Calculated properties

1. O interstitial at the NiSi(212)/Si(001) interface, 1.69×10¹⁴ per cm²: HSE06 (remark: another sort of site lies lower; an idealized interface; the same calculation in r2SCAN failed its lab check) shift of the electron barrier (doped less clean) -0.05 eV
2. NiAs/AlN(10-10) interface: r²SCAN interface energy 2.09 J/m²
3. In0.625Ga0.375As/In0.5625Al0.4375As0.625P0.375 on InP(001): HSE06 + spin-orbit coupling electron barrier from the first layer into the second 0.674 eV, hole barrier from the first layer into the second 0.362 eV, computed first layer's gap 0.536 eV, computed second layer's gap 1.572 eV
4. Cu2Sb on 4H-SiC(000-1): r²SCAN interface energy 1.65 J/m²
5. cubic Ag3PO4(110) deposited on cubic CdS(110): r2SCAN+rVV10 with HSE06 band edges valence offset (film less substrate) 0.32 eV, conduction offset (film less substrate) -0.02 eV
6. Hf5Si3/Ge(110) interface: r²SCAN interface energy 0.26 J/m²
7. PdCu3/α-Ga2O3(0001) interface: r²SCAN interface energy 1.77 J/m²
8. Ni2Si/AlGaAs2(110) interface: r2SCAN with HSE06 band edges (remark: this method failed a lab check: a barrier's change between two contacts on one III–V crystal; this method failed a lab check: a barrier's change between two nitrides or other such compounds on Si or Ge) electron barrier 0.83 eV, hole barrier 0.91 eV
9. Zn/AlGaN2(000-1) interface: r2SCAN with HSE06 band edges (remark: this method failed its lab check) electron barrier 2.08 eV, hole barrier 2.10 eV
10. monoclinic Nb2Se3(10-1) deposited on triclinic HfZrO4(101) [baddeleyite (-101)]: r2SCAN+rVV10 (remark: this method failed a lab check: work of separation) work of separation 0.63 J/m²
11. Al0.5625Ga0.4375N–In0.3125Al0.6875N heterointerface (substrate: GaN(0001)): HSE06 + spin-orbit coupling electron barrier from the first layer into the second -0.895 eV, computed first layer's gap 4.217 eV, computed second layer's gap 2.908 eV
12. 1L-SnSe/PtTe2 interface: r2SCAN+rVV10 with HSE06 band edges (remark: this method failed a lab check: a barrier's change between two contacts, against spectra) electron barrier 0.941 eV, hole barrier 0.604 eV
13. Fm-3m Ag(111) on Pcca BiGaO3(100): r2SCAN+rVV10 with HSE06 band edges (remark: this method failed a lab check: a barrier's change between two metals on one substrate) electron barrier 0.69 eV, hole barrier 2.25 eV
14. Zn0.625Cd0.375Te–Cd0.375Mg0.625Se0.5Te0.5 heterointerface (substrate: Zn0.5625Mg0.4375Te(001)): HSE06 + spin-orbit coupling electron barrier from the first layer into the second -0.119 eV, hole barrier from the first layer into the second 0.691 eV, computed first layer's gap 1.620 eV, computed second layer's gap 2.192 eV
15. K(110) on Ta-ended TaN(10−12) (tungsten carbide structure): r2SCAN+rVV10 work of separation 1.11 J/m², work of adhesion (at most twice the metal's surface energy) 0.26 J/m², contact angle 0 degrees, spacing 2.60 Å
16. P-4m2 HgCdTe2(100) [zincblende (110)] on P21/m V2O5(001): r2SCAN+rVV10 with HSE06 band edges valence offset (film less substrate) 2.54 eV, conduction offset (film less substrate) 0.14 eV